When diffusion of interstitial He in Ni2Si in Pnma, #62 (in the slowest direction, along [100]) is calculated with r2SCAN + harmonic transition-state theory (remark: not checked against measurements; an unconverged hop may be higher; most of the impurity would be trapped at vacancies, so a measured diffusivity would be lower), the log10 of the diffusion coefficient in m²/s at 100 °C is -14.5, the log10 of the diffusion coefficient in m²/s at 400 °C is -10.8, the log10 of the diffusion coefficient in m²/s at 800 °C is -9.3, the activation energy for diffusion from the Arrhenius slope at 400 °C is 0.58 eV and the log₁₀[D₀/(m² s⁻¹)] at 400 °C is -6.5.
We ran r2SCAN + harmonic transition-state theory on diffusion of interstitial P in TaN in P-6m2, #187 (at rest P takes a site of N and pushes that atom out, in the fastest direction, within the (001) plane) (remark: not checked against measurements; the small cell strains the interstitial, raising its energy; the small cell strains the saddle, raising its energy; a lower path may have been missed; most of the impurity would be trapped at vacancies, so a measured diffusivity would be lower) and found that its log10 of the diffusion coefficient in m²/s at 100 °C is -58.6, its log10 of the diffusion coefficient in m²/s at 400 °C is -35.3, its log10 of the diffusion coefficient in m²/s at 800 °C is -24.6, its activation energy for diffusion from the Arrhenius slope at 400 °C is 3.85 eV and its log₁₀[D₀/(m² s⁻¹)] at 400 °C is -6.5.
When diffusion of interstitial O in Nb2N in P-31m, #162 (in the fastest direction, within the (001) plane) is calculated with RPBE + harmonic transition-state theory on rescaled r2SCAN geometries and vibrations (remark: not checked against measurements), the log10 of the diffusion coefficient in m²/s at 100 °C is -27.3, the log10 of the diffusion coefficient in m²/s at 400 °C is -17.8, the log10 of the diffusion coefficient in m²/s at 800 °C is -13.4, the activation energy for diffusion from the Arrhenius slope at 400 °C is 1.57 eV and the log₁₀[D₀/(m² s⁻¹)] at 400 °C is -6.0.
We ran r2SCAN + harmonic transition-state theory on P migration by the interstitial mechanism in MoN in Pnma (at rest P takes a site of N and pushes that atom out, in the slowest direction, along [100]) (remark: not checked against measurements; the small cell strains the interstitial, raising its energy; the small cell strains the saddle, raising its energy; one saddle of the network is mostly a move of host atoms, with an assumed prefactor; a lower path may have been missed; most of the impurity would be trapped at vacancies, so a measured diffusivity would be lower; reaching this path from the most stable site may cost more) and found that its log10 of the diffusion coefficient in m²/s at 100 °C is -58.4, its log10 of the diffusion coefficient in m²/s at 400 °C is -35.3, its log10 of the diffusion coefficient in m²/s at 800 °C is -24.7, its activation energy for diffusion from the Arrhenius slope at 400 °C is 3.83 eV and its log₁₀[D₀/(m² s⁻¹)] at 400 °C is -6.6.
When H migration by the interstitial mechanism in Ta in P42/mnm (no tunneling, in the fastest direction, nearly isotropic) is calculated with r2SCAN + harmonic transition-state theory (remark: this method missed its lab check on activation energies), the log10 of the diffusion coefficient in m²/s at 100 °C is -12.7, the log10 of the diffusion coefficient in m²/s at 400 °C is -9.7, the log10 of the diffusion coefficient in m²/s at 800 °C is -8.4, the activation energy for diffusion from the Arrhenius slope at 400 °C is 0.48 eV and the log₁₀[D₀/(m² s⁻¹)] at 400 °C is -6.1.
When P migration by the interstitial mechanism in Mo3Si in Pm-3n is calculated with r2SCAN + harmonic transition-state theory (remark: not checked against measurements; most of the impurity would be trapped at vacancies, so a measured diffusivity would be lower), the log10 of the diffusion coefficient in m²/s at 100 °C is -8.9, the log10 of the diffusion coefficient in m²/s at 400 °C is -8.1, the log10 of the diffusion coefficient in m²/s at 800 °C is -7.9, the activation energy for diffusion from the Arrhenius slope at 400 °C is 0.11 eV and the log₁₀[D₀/(m² s⁻¹)] at 400 °C is -7.3.
When P migration by the interstitial mechanism in CoSi2 in Fm-3m (at rest P takes a site of Co and pushes that atom out) is calculated with r2SCAN + harmonic transition-state theory (remark: not checked against measurements; most of the impurity would be trapped at vacancies, so a measured diffusivity would be lower; reaching this path from the most stable site may cost more), the log10 of the diffusion coefficient in m²/s at 100 °C is -44.7, the log10 of the diffusion coefficient in m²/s at 400 °C is -27.7, the log10 of the diffusion coefficient in m²/s at 800 °C is -19.8, the activation energy for diffusion from the Arrhenius slope at 400 °C is 2.83 eV and the log₁₀[D₀/(m² s⁻¹)] at 400 °C is -6.5.
When diffusion of interstitial He in IrSi in Pnma, #62 (on the way He takes a site of Si and pushes that atom out, in the fastest direction, along [010]) is calculated with r2SCAN+rVV10 + harmonic transition-state theory on rescaled r2SCAN geometries and vibrations (remark: not checked against measurements; the barrier within one plane is at rougher settings; one hop wasn't confirmed by a DFT saddle, so a barrier may be higher; most of the impurity would be trapped at vacancies, so a measured diffusivity would be lower), the log10 of the diffusion coefficient in m²/s at 100 °C is -20.1, the log10 of the diffusion coefficient in m²/s at 400 °C is -13.7, the log10 of the diffusion coefficient in m²/s at 800 °C is -10.7, the activation energy for diffusion from the Arrhenius slope at 400 °C is 1.07 eV and the log₁₀[D₀/(m² s⁻¹)] at 400 °C is -5.7.
When P migration by the interstitial mechanism in CoSi in P213 (at rest P takes a site of Si and pushes that atom out) is calculated with r2SCAN+rVV10 + harmonic transition-state theory on rescaled r2SCAN geometries and vibrations (remark: not checked against measurements; the barrier for three-dimensional diffusion is at rougher settings; one hop wasn't confirmed by a DFT saddle, so a barrier may be higher; most of the impurity would be trapped at vacancies, so a measured diffusivity would be lower; reaching this path from the most stable site may cost more), the log10 of the diffusion coefficient in m²/s at 100 °C is -18.5, the log10 of the diffusion coefficient in m²/s at 400 °C is -13.3, the log10 of the diffusion coefficient in m²/s at 800 °C is -11.0, the activation energy for diffusion from the Arrhenius slope at 400 °C is 0.84 eV and the log₁₀[D₀/(m² s⁻¹)] at 400 °C is -7.0.
When diffusion of interstitial C in Os in P63/mmc, #194 (in the fastest direction, along [001]) is calculated with PBEsol + harmonic transition-state theory on rescaled r2SCAN geometries and vibrations (remark: the same calculation in r2SCAN missed its lab check on diffusivities), the log10 of the diffusion coefficient in m²/s at 100 °C is -27.2, the log10 of the diffusion coefficient in m²/s at 400 °C is -17.9, the log10 of the diffusion coefficient in m²/s at 800 °C is -13.6, the activation energy for diffusion from the Arrhenius slope at 400 °C is 1.55 eV and the log₁₀[D₀/(m² s⁻¹)] at 400 °C is -6.3.
We ran r2SCAN + harmonic transition-state theory on rescaled RPBE geometries and vibrations on P migration by the interstitial mechanism in Ni in Fm-3m (ferromagnetic) (remark: not checked against measurements; this functional tends to overestimate metals' moments; most of the impurity would be trapped at vacancies, so a measured diffusivity would be lower) and found that its log10 of the diffusion coefficient in m²/s at 100 °C is -20.5, its log10 of the diffusion coefficient in m²/s at 400 °C is -13.8, its log10 of the diffusion coefficient in m²/s at 800 °C is -10.7, its activation energy for diffusion from the Arrhenius slope at 400 °C is 1.11 eV and its log₁₀[D₀/(m² s⁻¹)] at 400 °C is -5.5.
When an additional O atom in a-Mo2C (mean over cells, no tunneling) is calculated with RPBE + harmonic transition-state theory on rescaled r2SCAN geometries and vibrations (remark: not checked against measurements; a most stable site has a host atom moved to another place, and a lower one may have been missed; for H in metallic glasses such barriers are mostly above the measured ones; a learned potential made the glass; may be off by several orders of magnitude), the log10 of the diffusion coefficient in m²/s at 25 °C is -46.3 and the log10 of the diffusion coefficient in m²/s at 100 °C is -38.3.
We ran RPBE + harmonic transition-state theory on rescaled r2SCAN geometries and vibrations on H migration by the interstitial mechanism in Ti3SiC2 in P63/mmc (no tunneling, in the fastest direction, within the (001) plane) (remark: not checked against measurements) and found that its log10 of the diffusion coefficient in m²/s at 100 °C is -10.9, its log10 of the diffusion coefficient in m²/s at 400 °C is -8.9, its log10 of the diffusion coefficient in m²/s at 800 °C is -8.0, its activation energy for diffusion from the Arrhenius slope at 400 °C is 0.33 eV and its log₁₀[D₀/(m² s⁻¹)] at 400 °C is -6.4.
When an additional Cl atom in a-Ir45Ta55 (mean over cells, no tunneling) is calculated with r2SCAN + harmonic transition-state theory (remark: not checked against measurements; the glass itself settled at a site, which makes this unsure; a most stable site has a host atom moved to another place, and a lower one may have been missed; an unconverged hop may be higher; a site's energy may be too low, if the glass itself settled; for H in metallic glasses such barriers are mostly above the measured ones; a learned potential made the glass; may be off by several orders of magnitude), the log10 of the diffusion coefficient in m²/s at 25 °C is -53.1, the log10 of the diffusion coefficient in m²/s at 100 °C is -43.8 and the log10 of the diffusion coefficient in m²/s at 400 °C is -27.4.
When an additional Ar atom in a-Ti37Al27C36 (mean over cells, no tunneling) is calculated with RPBE + harmonic transition-state theory on rescaled r2SCAN geometries and vibrations (remark: not checked against measurements; a site's energy may be too low, if the glass itself settled; a saddle's energy may be too low, if the glass itself settled; a most stable site has a host atom moved to another place, and a lower one may have been missed; an unconverged hop may be higher; mostly host atoms move at a saddle, so the prefactor is poor; leaves out a cell with no converged saddle; for H in metallic glasses such barriers are mostly above the measured ones; a learned potential made the glass; may be off by several orders of magnitude), the log10 of the diffusion coefficient in m²/s at 25 °C is -53.5, the log10 of the diffusion coefficient in m²/s at 100 °C is -44.2 and the log10 of the diffusion coefficient in m²/s at 400 °C is -27.7.
We ran PBEsol + harmonic transition-state theory on rescaled r2SCAN geometries and vibrations on diffusion of interstitial Ar in TiSi in Pnma, #62 (in the fastest direction, along [010]) (remark: not checked against measurements; the small cell strains the interstitial, raising its energy; the small cell strains the saddle, raising its energy; the barrier for three-dimensional diffusion is at rougher settings; one hop wasn't confirmed by a DFT saddle, so a barrier may be higher; most of the impurity would be trapped at vacancies, so a measured diffusivity would be lower) and found that its log10 of the diffusion coefficient in m²/s at 100 °C is -23.8, its log10 of the diffusion coefficient in m²/s at 400 °C is -16.0, its log10 of the diffusion coefficient in m²/s at 800 °C is -12.4, its activation energy for diffusion from the Arrhenius slope at 400 °C is 1.30 eV and its log₁₀[D₀/(m² s⁻¹)] at 400 °C is -6.3.